Simulation summary

## clean (110) surface of molybdenum, C atom (in C4H9S; bonded to 2 H and 2 C; the lower in binding energy of 2 such) of reacted BuSH (split into C4H9S (on Mo) and H (on Mo)), at a coverage of 0.89/nm²
r²SCAN+rVV10 results
remark: other products may be lower
bond length C-H: 1.10 Å
bond length C-C: 1.52 Å
height above the adsorbate-free surface's top heavy atom: 3.9 Å

## the gas-phase dissociative ionization e⁻ + SnMe2(SiH3) → SnMe(SiH3)⁺ (rearranged) + CH3 + 2 e⁻
PBE0-D3(BJ)//ωB97X-D3(BJ) results
remark: not checked against measurements
thermochemical threshold energy at 0 K: 8.90 eV

## (111) face of bare copper, ordered monolayer of the alkyne C10H18 (R-C≡CH → RCC* + ½ H2, R = octyl)
r²SCAN+rVV10 on rev-vdW-DF2 geometries results
remark: not checked against measurements; a small difference, which magnifies errors
reaction energy per added molecule (on going from 3.64 to 4.55 per nm², negative if favourable): -1.2 eV
reaction energy per added molecule (on going from 4.55 to 5.21 per nm², negative if favourable): -1.8 eV

## AlN (aluminum nitride) (space group P6_3mc), ordered alloy with Si on 1 of 8 Al sites, hexagonal wurtzite, P3m1-symmetric Al7SiN8 cell with no net charge, shear deformation in the (10-10)[-12-10] system, otherwise stress-free
r2SCAN results
strain normal to the plane (at 21% shear strain): 3.4 %
strain normal to the plane (at 24.5% shear strain): 4.1 %
strain normal to the plane (at 28% shear strain): 4.6 %

## antimony substituted for silicon at the (131) twin boundary in C54-structured TiSi2, substituting on the most open Si site, one solute atom per 0.73 nm², with a the shortest axis and c the longest
r2SCAN results
remark: not checked against measurements
segregation energy from a substitutional site in bulk TiSi2 (negative if bound): 0.15 eV

## LiPd2Sn (space group Fm-3m)
r²SCAN with spin–orbit coupling + Boltzmann transport results
remark: the same calculation in r2SCAN missed its lab check; the phonons aren't converged; the lattice has imaginary phonons at 295 K in one or more functionals
electron mean free path at 295 K, as ρλ over the phonon-limited resistivity: 8.93 nm
current-weighted electron mean free path at 295 K: 11.3 nm

## amorphous In-Ga-O with In:Ga = 2:1, In atom (bonded to 5 O; to 6 O without the defect; 2.17 Å from the defect) at an O vacancy (charge 0; the missing O was bonded to 4 In; nearest metals In at 1.9 Å, In at 2.1 Å, In at 2.2 Å, In at 2.6 Å and In at 3.6 Å)
HSE06 on r²SCAN geometries results
remark: such values missed their lab check, which had only other elements; a learned potential made the glass; it may ionize in a larger cell
quadrupole coupling C_Q of ¹¹⁵In: 278 MHz

## the reaction Ti(CH2)Cl3* → TiCl3* + CH2* on Al-terminated γ-TiAl(110)
rev-vdW-DF2 results
remark: the saddle has no imaginary mode on a rigid slab
Ti-C distance in the transition state (breaking bond): 3.92 Å
net Bader charge on the adsorbate in the transition state: -2.43 e
zero-point correction to the forward barrier: 0.01 eV

## gaseous GeCl3⁻, singlet, anion of: trichlorogermyl radical
ωB97X-D3(BJ) results
Ge-Cl distance (center to ligand): 2.289 Å
Cl-Ge-Cl angle: 97 degrees

## an SnS-type monolayer of GeSe, at -2% strain along the zigzag axis with the other axis held, in a form with the polar displacement turned along the zigzag axis, on the polar form's lattice
LDA results
remark: not checked against measurements
energy relative to the polar form: 24.99 meV per 4-atom cell

## anatase TiO2, (112) film at +3% biaxial strain, space group C2/c
LDA results
remark: not checked against measurements
calculated band gap: 2.08 eV

## gaseous PbO2, name: lead dioxide
ωB97X-D3(BJ) results
zero-point energy: 0.119 eV

## a-InGaZnO4 (cooling rate 270 K/ps), O atom (neighbours Zn at 1.92 Å (which has 4 O), Ga at 1.99 Å (5 O), In at 2.05 Å (4 O), Zn at 2.14 Å (5 O); 1.76 Å from the defect) at an O vacancy (charge +2; the missing O was bonded to 2 In and 2 Zn; nearest metals Zn at 1.6 Å, Zn at 1.9 Å, In at 2.5 Å, In at 2.6 Å and Ga at 3.0 Å), broadening = 1 eV, energy calibrated to expt. ZnO peak
r²SCAN with half a core hole results
remark: not checked against measurements; a learned potential made the glass; includes a lasting rearrangement of the glass
peak cross-section of the O K-edge absorption (1st of 5 peaks): 1.03 Mb
peak cross-section of the O K-edge absorption (2nd of 5 peaks): 0.82 Mb
peak cross-section of the O K-edge absorption (3rd of 5 peaks): 0.81 Mb
peak cross-section of the O K-edge absorption (4th of 5 peaks): 0.67 Mb
peak cross-section of the O K-edge absorption (5th of 5 peaks): 0.44 Mb

## pair of neutral Cl and As atoms in vacuum, lowest-lying electronic state obtained
scalar-relativistic r²SCAN results
highest occupied orbital energy (0.5 Å apart): -2.40 eV
highest occupied orbital energy (0.6 Å apart): -3.53 eV
highest occupied orbital energy (0.7 Å apart): -3.27 eV
highest occupied orbital energy (0.8 Å apart): -3.28 eV
highest occupied orbital energy (0.9 Å apart): -3.33 eV
highest occupied orbital energy (1 Å apart): -3.40 eV

## amorphous silicon nitride with 20 at.% incorporated H (SiN:H, simulated as Si44N62H26), reaction Si-N + CH3OH → Si-OCH3 + H-N of one molecule with one Si-N bond, at one 1.79 Å bond picked for a low transition state and for a low product, with the attacked Si bonded to 1 H and 3 N, and the leaving N to 1 H and 2 Si at angles of 109° and 136° to the bond
PBE0-D3(BJ) on r²SCAN+rVV10 geometries results
remark: the same calculation in r2SCAN+rVV10 missed its lab check on reaction energies; the glass is a bond-switching model; the molecule falls apart with next to no barrier; includes a lasting rearrangement of the glass
reaction energy (from the free gas and the empty glass, negative if favourable): -1.40 eV

## gaseous Co(acac)2, name: bis(acetylacetonato)cobalt
binary-encounter-Bethe (BEB) theory on Hartree-Fock orbitals with an ωB97M-V threshold results
remark: not checked against measurements; its ionization threshold is unsure; Hartree-Fock's electronic state may differ from DFT's
total electron-impact ionization cross section at 70 eV: 29.2 Å²
total electron-impact ionization cross section at 100 eV: 29.4 Å²
total electron-impact ionization cross section at 200 eV: 24.8 Å²
total electron-impact ionization cross section at 500 eV: 15.3 Å²
total electron-impact ionization cross section at 1000 eV: 9.51 Å²

## 4H-silicon carbide (space group P6_3mc), manganese at the silicon position, 4H polytype, charge -2, spin 5/2, on the hexagonal site of Si, about C3v symmetry, nucleus: C with 3 Si at 1.81 to 1.82 Å and 1 Mn at 2.07 Å, 2.07 Å from the atom with the most spin
r²SCAN on HSE06 geometries results
net spin on the atom (in its Voronoi cell): 0.050 electrons

## amorphous Ga-Zn-O with Ga:Zn = 1:5, Zn atom (bonded to 4 O; 3.72 Å from the defect) (the lower in coupling of 2 such) at an O vacancy holding two H (charge +2; as one H on metal and a hydroxyl; the missing O was bonded to 2 Ga and 1 Zn; nearest metals Ga at 1.4 Å, Zn at 1.9 Å, Ga at 2.3 Å, Zn at 3.6 Å and Zn at 3.6 Å)
LAK on r²SCAN geometries results
remark: such values missed their lab check; a learned potential made the glass; includes a lasting rearrangement of the glass
quadrupole coupling C_Q of ⁶⁷Zn: -16.8 MHz

## one Rh atom on free-standing pristine monolayer GaSe
r²SCAN+rVV10 results
remark: not checked against measurements
barrier to pass through the sheet from its deepest site: 2.38 eV

## (111) surface of iridium with one adatom, reaction Ir(hfac)3* → Ir(hfac)3(g) at the added Ir atom (originally bonded to 3 Ir), 1.59 nm² surface cell
r²SCAN+rVV10 results
remark: not checked against measurements
desorption energy of the etch product: 3.80 eV

## gas-phase DI channel e⁻ + COCl2 → 2e⁻ + CCl2⁺ + O
r²SCAN-D4//ωB97X-D3(BJ) results
remark: not checked against measurements
thermochemical threshold energy at 0 K: 16.22 eV

## amorphous 4:2:3 indium-gallium-zinc oxide, In atom (bonded to 5 O; 3.97 Å from the defect) at interstitial H (charge -1; as a hydroxyl; nearest metals Zn at 2.6 Å, In at 2.6 Å, In at 2.7 Å, Ga at 2.8 Å and Ga at 3.1 Å)
LAK on r²SCAN geometries results
remark: such values missed their lab check, which had only other elements; a learned potential made the glass; it may ionize in a larger cell; metals trap two of the electrons, and in HSE06 such forms are almost never as stable as charge +1
quadrupole coupling C_Q of ¹¹⁵In: 310 MHz

## clean Cu(111) vs. amorphous HfO2 with 6.7 OH/nm², initial uptake of (cyclopentadienyl)tris(dimethylamido)hafnium after the inhibitor 2,2,6,6-tetramethyl-3,5-heptanedione (enol) (100 Pa; a full layer wherever it stays), gas-phase precursor at a pressure of 10 Pa
transition-state theory on rev-vdW-DF2//r²SCAN+rVV10 (no better than guessing on published processes) results
remark: this method missed its lab check on sticking probabilities; first steps on ideal surfaces, not a film's selectivity; one patch of a glass that a learned potential made; this approach missed its lab check on selectivity; uptake on Cu(111) is rough
log10 of the uptake rate on Cu(111) over that on HfO2 (150 °C): 56.3

## amorphous Hf0.5Zr0.5O2 on amorphous SiO2, O atom (bonded to 1 Si at 1.61 Å and 1 Zr at 1.95 Å with an angle of 159°; 0.1 Å into the amorphous Hf0.5Zr0.5O2 from the interface) in a stack
HSE06 results
remark: one small model of the interface
intrinsic-atomic-orbital (IAO) charge of O (ground state): -0.85 e